r²SCAN run on MnB3 (C2/m) finished: incompressibility = 259 GPa